Relaxed structures from a DFT study of interstitial Si in ScAl7N8 (Cm)

They can include metastable forms and reference structures, such as a clean host or a free molecule. Learned potentials proposed many of the starting structures, and made any amorphous part.

A periodic cell (Al28N32Sc4Si, charge -2), relaxed in DD-RSH-CAM:
65
Lattice="-5.0116 6.3218 5.4805 5.0116 6.3218 -5.4805 -5.0257 6.3218 -5.484" pbc="T T T"
Al 0.07 10.978 -8.156
Al -2.412 12.624 -7.675
N -0.597 9.4 -7.378
N -0.5 12.623 -7.37
Al -2.494 9.386 -7.299
N -2.824 12.623 -5.631
Sc 0.121 9.269 -5.467
N -3.057 9.476 -5.526
N 2.189 9.54 -5.463
Al -4.953 9.55 -5.505
Sc -4.873 12.624 -5.541
Al -4.954 15.696 -5.504
N -3.057 15.771 -5.526
Al -0.609 6.302 -5.385
Sc 4.713 6.301 -5.433
Al -2.382 11.029 -4.702
Al -2.383 14.218 -4.702
N -0.504 11.061 -4.598
Al -2.696 7.926 -4.495
N -5.373 8.14 -4.46
N -5.566 11.033 -4.529
N -5.566 14.213 -4.529
N -5.375 17.107 -4.46
N -0.86 7.86 -4.4
Al 2.758 8.12 -4.362
N 2.907 6.302 -4.259
N -3.039 11.005 -2.92
N -3.039 14.241 -2.92
Al -0.02 4.708 -2.751
Al -0.021 7.895 -2.751
Al 0.074 11.035 -2.816
Al -4.967 11.07 -2.76
Al -4.967 14.177 -2.76
N 1.873 4.555 -2.677
Al -4.942 7.947 -2.675
N 1.872 8.049 -2.676
N -3.086 4.687 -2.633
N -3.086 7.916 -2.632
Al -2.356 12.623 -2.195
N -0.498 12.623 -2.064
N -0.599 6.301 -1.939
N -5.609 9.525 -1.898
Al -7.577 12.623 -1.867
N -5.684 12.623 -1.883
Al -2.409 3.088 -1.831
N -0.527 3.105 -1.842
Al -2.49 6.301 -1.828
Al -7.506 9.539 -1.818
Al -2.41 9.514 -1.831
N -0.527 9.498 -1.842
Si -3.315 12.625 -0.123
Al -4.99 6.301 -0.035
N -3.041 6.301 -0.005
N -2.824 9.384 0.017
Sc -4.891 9.655 0.013
N -8.022 12.623 0
Al -2.416 4.778 0.913
Al -2.417 7.826 0.913
N -5.516 7.864 0.882
Al -7.707 10.999 0.985
Al -2.255 10.806 1.118
N -5.871 11.065 1.08
N -3.057 4.741 2.709
Al -4.938 7.889 2.664
N -3.056 7.862 2.709

A periodic cell (Al28N32Sc4Si, charge -3, net moment 1 μB), relaxed in DD-RSH-CAM:
65
Lattice="-5.0116 6.3218 5.4805 5.0116 6.3218 -5.4805 -5.0257 6.3218 -5.484" pbc="T T T"
Al 0.076 10.957 -8.126
N -0.611 9.385 -7.356
Al -2.402 12.586 -7.357
Al -2.514 9.391 -7.284
N -0.522 12.571 -7.316
N -3.213 9.511 -5.573
N 2.24 9.515 -5.502
Sc -4.915 12.595 -5.537
N -2.858 12.599 -5.516
Al -4.956 15.692 -5.511
N -3.054 15.763 -5.506
Sc 0.101 9.211 -5.435
Al -0.699 6.483 -5.324
N 0.918 7.252 -4.842
Al -2.396 10.943 -4.671
Al -2.382 14.226 -4.66
N -0.507 11.044 -4.613
Al -2.972 7.933 -4.499
Al 2.648 7.984 -4.455
N -5.58 11.018 -4.485
N -5.548 14.197 -4.521
N -5.405 8.032 -4.441
N -1.199 8.056 -4.36
N -5.389 17.104 -4.406
Al 0.088 7.771 -2.98
N -3.018 10.938 -2.909
N -3.05 14.23 -2.879
Al 0.015 4.734 -2.788
Al 0.075 10.989 -2.833
N 1.955 4.634 -2.686
N -3.076 4.683 -2.656
Al -4.944 11.077 -2.71
Al -4.981 14.171 -2.749
Al -5.034 7.917 -2.631
N -3.197 7.863 -2.579
N 2.077 7.901 -2.615
Al -2.34 12.585 -2.219
N -0.476 12.615 -2.165
N -0.578 6.297 -1.967
Al -2.403 3.097 -1.854
N -0.524 3.116 -1.898
Al -2.35 9.417 -1.871
N -0.445 9.421 -1.88
N -5.605 9.536 -1.879
Al -7.589 12.603 -1.869
N -5.691 12.649 -1.852
Al -2.483 6.296 -1.847
Al -7.48 9.492 -1.811
Si -3.108 12.353 -0.11
Sc -0.426 12.545 -0.059
Al -0.062 3.194 -0.015
N -3.012 6.25 0.003
Al -4.958 6.283 -0.003
N -2.781 9.284 -0.016
Sc -4.837 9.705 -0.009
N -8.062 12.6 -0.037
Al -2.415 4.721 0.924
Al -2.398 7.774 0.91
N -5.512 7.88 0.852
Al -7.684 11.022 0.959
N -5.83 11.146 1.037
Al -2.222 10.691 1.091
Al -4.93 7.893 2.628
N -3.053 4.693 2.707
N -3.051 7.867 2.694

A periodic cell (Al28N32Sc4Si, charge -4, net moment 2 μB), relaxed in DD-RSH-CAM with forces of up to 0.17 eV/Å left:
65
Lattice="-5.0116 6.3218 5.4805 5.0116 6.3218 -5.4805 -5.0257 6.3218 -5.484" pbc="T T T"
Al 0.061 10.966 -8.113
Al -2.421 12.606 -7.378
Al -2.504 9.379 -7.263
N -0.611 9.388 -7.34
N -0.534 12.591 -7.316
N -3.182 9.462 -5.541
N 2.269 9.558 -5.502
Sc -4.897 12.579 -5.475
N -2.842 12.62 -5.533
Al -5.003 15.701 -5.457
N -3.09 15.767 -5.519
Al -0.646 6.47 -5.367
N 0.986 7.299 -5.36
Sc 0.156 9.194 -5.444
Al -2.372 10.952 -4.713
Al -2.369 14.252 -4.666
Al 2.573 7.926 -4.557
N -0.496 11.043 -4.636
Al -2.864 7.914 -4.473
N -5.521 14.183 -4.47
N -5.491 8 -4.446
N -5.548 10.997 -4.45
N -5.424 17.119 -4.376
N -1.077 7.99 -4.293
N -2.972 10.948 -2.978
Al 0.074 10.989 -2.856
N -3.023 14.231 -2.878
Al 0.017 4.747 -2.782
Al -0.031 7.856 -2.774
Al -5.04 7.92 -2.656
N 1.923 7.879 -2.702
Al -4.957 14.147 -2.682
N 1.955 4.642 -2.61
N -3.089 4.69 -2.642
N -3.189 7.877 -2.585
Al -4.908 11.047 -2.623
Al -2.266 12.582 -2.276
N -0.411 12.617 -2.19
N -0.507 3.129 -1.886
N -0.597 6.292 -1.897
N -5.664 9.481 -1.894
Al -7.62 12.596 -1.867
N -5.748 12.626 -1.88
Al -2.389 3.099 -1.844
Al -2.498 6.297 -1.814
Al -7.514 9.461 -1.842
Al -2.4 9.476 -1.834
N -0.485 9.468 -1.833
Si -3.172 12.187 -0.237
Sc -0.471 12.541 -0.082
Al -0.062 3.164 0.019
Al -4.964 6.309 0.007
N -3.012 6.254 0.029
N -2.698 9.261 0.007
Sc -4.776 9.792 -0.016
N -8.063 12.622 -0.026
Al -2.37 7.768 0.939
N -5.508 7.898 0.857
Al -2.381 4.726 0.95
Al -7.701 11.038 0.959
Al -2.27 10.706 1.15
N -5.864 11.184 1.067
Al -4.918 7.915 2.618
N -3.07 4.677 2.706
N -3.048 7.879 2.703

A periodic cell (Al28N32Sc4Si, charge -4), relaxed in DD-RSH-CAM with forces of up to 0.12 eV/Å left:
65
Lattice="-5.0116 6.3218 5.4805 5.0116 6.3218 -5.4805 -5.0257 6.3218 -5.484" pbc="T T T"
Al 0.072 10.965 -8.104
Al -2.431 12.6 -7.396
Al -2.502 9.394 -7.292
N -0.609 9.393 -7.341
N -0.539 12.591 -7.314
N -3.164 9.477 -5.564
N 2.258 9.561 -5.502
Sc -4.909 12.589 -5.475
N -2.856 12.609 -5.544
Al -4.954 15.71 -5.455
N -3.05 15.768 -5.517
Al -0.646 6.46 -5.371
Sc 0.146 9.188 -5.435
N 0.958 7.304 -5.347
Al -2.38 10.945 -4.703
Al -2.382 14.23 -4.662
Al 2.608 7.919 -4.587
N -0.508 11.044 -4.617
Al -2.889 7.918 -4.467
N -5.551 11.004 -4.454
N -5.54 14.206 -4.488
N -5.414 8.02 -4.432
N -5.395 17.11 -4.365
N -1.099 7.983 -4.281
N -2.993 10.929 -2.966
N -3.033 14.22 -2.887
Al 0.007 4.74 -2.75
Al -0.026 7.851 -2.786
Al 0.076 10.989 -2.842
N 1.944 4.64 -2.688
Al -5.015 7.922 -2.652
N 1.942 7.884 -2.71
Al -4.969 14.156 -2.69
N -3.076 4.691 -2.643
N -3.172 7.887 -2.55
Al -4.912 11.083 -2.634
Al -2.257 12.564 -2.282
N -0.407 12.621 -2.188
N -0.509 3.12 -1.878
N -0.595 6.292 -1.895
Al -7.509 9.463 -1.854
N -5.645 9.499 -1.887
Al -7.633 12.599 -1.86
N -5.765 12.637 -1.894
Al -2.393 3.088 -1.837
Al -2.496 6.299 -1.807
Al -2.381 9.501 -1.8
N -0.471 9.457 -1.811
Si -3.128 12.242 -0.26
Sc -0.508 12.523 -0.079
Al -0.034 3.168 0.024
Al -4.964 6.29 0.011
N -3.012 6.256 0.036
N -2.828 9.273 0.03
Sc -4.878 9.723 -0.014
N -8.043 12.612 -0.018
Al -2.386 4.723 0.948
Al -2.393 7.781 0.941
N -5.524 7.876 0.863
Al -7.678 11.044 0.967
Al -2.229 10.711 1.077
N -5.826 11.165 1.079
Al -4.918 7.911 2.628
N -3.069 4.675 2.707
N -3.054 7.882 2.703

A periodic cell (Al28N32Sc4Si), relaxed in DD-RSH-CAM with forces of up to 0.14 eV/Å left:
65
Lattice="-5.0116 6.3218 5.4805 5.0116 6.3218 -5.4805 -5.0257 6.3218 -5.484" pbc="T T T"
Al 0.094 10.998 -8.115
N -0.61 9.419 -7.387
Al -2.425 12.624 -7.374
Al -2.498 9.41 -7.305
N -0.514 12.628 -7.326
Sc 4.879 6.305 -5.458
Sc 0.035 9.362 -5.462
N 2.127 9.366 -5.462
Al -4.933 9.516 -5.489
N -3.033 9.467 -5.52
Sc -4.963 12.626 -5.493
N -2.895 12.625 -5.534
Al -4.943 15.73 -5.5
N -3.05 15.777 -5.538
Al -0.77 6.261 -5.39
N 2.844 6.294 -4.792
Al -2.41 11.018 -4.675
Al -2.407 14.24 -4.689
N -0.533 11.101 -4.567
Al -2.637 7.945 -4.469
N -5.61 10.972 -4.546
N -5.613 14.278 -4.547
N -0.77 7.852 -4.414
N -5.326 8.082 -4.426
N -5.319 17.166 -4.427
Al 2.84 8.054 -4.309
N -3.06 10.973 -2.912
N -3.058 14.3 -2.935
Al -4.998 11.042 -2.788
Al 0.058 11.041 -2.792
Al -4.995 14.212 -2.791
Al 0.017 4.723 -2.731
N 1.945 4.661 -2.659
Al 0.03 7.874 -2.74
N 1.953 7.94 -2.667
N -3.066 4.697 -2.598
Al -4.911 7.934 -2.639
N -3.051 7.911 -2.616
Al -2.387 12.647 -2.328
N -0.543 12.629 -2.027
N -0.571 6.303 -1.923
N -5.617 9.511 -1.904
Al -7.555 12.627 -1.94
N -5.685 12.629 -1.94
Al -2.396 3.094 -1.833
N -0.503 3.113 -1.821
Al -2.455 6.303 -1.816
Al -7.507 9.517 -1.832
Al -2.394 9.514 -1.837
N -0.503 9.488 -1.839
Si -3.471 12.576 -0.349
Al -4.964 6.306 -0.005
N -3.024 6.304 0.008
Sc -4.971 9.585 0.025
N -2.873 9.561 0.017
N -7.887 12.618 -0.009
Al -2.451 4.71 0.9
N -5.539 7.834 0.909
Al -2.451 7.895 0.901
Al -7.69 10.962 1.023
N -5.842 11.026 1.106
Al -2.168 10.864 1.188
N -3.076 4.716 2.695
Al -4.954 7.894 2.687
N -3.077 7.894 2.697

A periodic cell (Al28N32Sc4Si, charge +2), relaxed in HSE06 with forces of up to 0.10 eV/Å left:
65
Lattice="-5.0116 6.3218 5.4805 5.0116 6.3218 -5.4805 -5.0257 6.3218 -5.484" pbc="T T T"
Al 0.034 11.027 -8.261
Al -2.463 9.478 -7.468
N -0.629 9.465 -7.545
Al -2.494 12.616 -7.296
N -0.529 12.615 -7.306
Al -2.733 15.754 -7.304
Al -4.648 9.504 -5.683
Sc -0.271 9.528 -5.564
N 1.77 9.549 -5.627
Sc -5.028 6.362 -5.479
N 1.945 6.366 -5.457
N -2.787 9.528 -5.538
N -3 12.618 -5.462
N -3.047 15.803 -5.455
Al -5.008 15.811 -5.435
Al -2.492 14.2 -4.55
N -0.497 7.798 -4.478
Al -2.463 7.865 -4.536
Al 1.908 8.01 -4.478
N -5.634 10.772 -4.485
Al -2.412 11.136 -4.506
N -0.557 11.204 -4.458
N -5.617 14.278 -4.545
N -5.621 17.333 -4.531
N -5.02 8.125 -4.445
Si -6.192 9.217 -3.82
N -3.079 4.729 -2.767
Al 0.03 4.734 -2.776
N 1.928 4.749 -2.752
Al -4.974 14.236 -2.785
N -3.078 14.227 -2.752
Al -4.905 11.114 -2.7
N -3.056 11.057 -2.709
Al 0 11.103 -2.699
Al -4.701 7.746 -2.617
Al -0.131 7.836 -2.629
N 1.733 7.802 -2.581
N -2.877 7.883 -2.648
N -5.663 9.402 -2.113
N -0.629 6.215 -1.872
Al -7.478 12.641 -1.854
N -5.553 12.634 -1.859
N -0.628 12.674 -1.909
N -0.517 3.142 -1.839
Al -2.49 3.156 -1.85
Al -2.466 6.231 -1.806
Al -2.398 9.511 -1.776
N -0.521 9.51 -1.79
Al -2.502 12.689 -1.817
Sc -5.08 9.477 -0.068
Sc -0.043 6.249 0.038
Al -4.995 6.335 0.032
N -3.049 6.331 0.011
N -3.012 9.502 -0.002
N -7.951 12.642 -0.026
Al -5.028 12.613 0
Al -2.726 4.709 0.892
N -5.613 7.839 0.945
Al -2.483 7.926 0.918
Al -7.489 11.077 0.922
N -5.605 11.121 0.947
Al -2.487 11.083 0.925
Al -4.994 7.876 2.706
N -3.088 7.875 2.724
N -3.105 4.747 2.76
